Computed values

## ordered AlSe0.5S0.5, neutral V_Se center in a sheet, 36-atom supercell, referenced to the pure elements
DFT (PBE) results
remark: doubtful: it includes the strain energy of another functional's geometry
formation enthalpy: 2.6 eV